DFT results

| formula | symmetry | theory | result |
|---|---|---|---|
| F2 O6 P2 Sb1 | P$\bar{3}$, #147 | r2SCAN+rVV10 | V$_{zz}$(Sb) 0.31 ×10²¹ V/m²; EFG asymmetry parameter η at the Sb site 0.00; magnitude of e²qQ/h at the Sb site 4.12 MHz; highest-frequency Sb NQR line 1.24 MHz; V$_{zz}$(P) 4.58 ×10²¹ V/m²; EFG asymmetry parameter η at the P site 0.00 |
| Ca1 F6 Ni1 Rb2 | Fm$\bar{3}$m, #225 | r2SCAN+U shifted to the HSE06 gap | threshold energy for direct absorption of 10 per micrometer 8.33 eV; direct contribution to the absorption coefficient at 589 nm 0.00 per μm; ideal solar cell efficiency for a 0.5 μm thick absorber with direct absorption only 0.0 % |